Calculated properties

According to HSE06 hybrid DFT, CN₂Na₂ [C2/m] has a theoretical smallest direct gap of 4.423 eV.